Computed values

* RbVF4 (C2/c, monoclinic): r²SCAN+U calculated band gap 1.73 eV
* Sc6Mg3O (R-3m, rhombohedral): r2SCAN electric field gradient (EFG) V_zz at magnesium nuclei 0.77 ×10²¹ V/m², EFG asymmetry parameter η at the Mg site 0.09, magnitude of the Mg quadrupole coupling constant 3.70 MHz, highest NQR transition frequency for Mg 1.11 MHz
* Hf3S4 (Cmmm): r2SCAN atomic volume 18.9 Å3/atom
* Y2CoAl4Ge2 (I4/mmm, tetragonal): r2SCAN calculated band gap 0.00 eV